Simulation summary

According to DFT-r2SCAN, the (10-14) surface of YHfN2 (space group R-3m) has an E_vac − EF of 1.61 eV. According to r2SCAN+rVV10, BaSrSb3 (barium strontium antimonide) (space group Pnna, No. 52) has an atomic volume of 34.7 Å^3/atom. At the DFT-HSE06 level, intermetallic La2Au6Sn (space group P-3m1, No. 164) shows a computed energy band gap of 0.00 eV. According to r2SCAN+U, Ga7Ti8RuF48 (gallium titanium ruthenium fluoride) (space group P-1, No. 2) has an elastic shear modulus of 31 GPa and a Young's modulus of 68 GPa.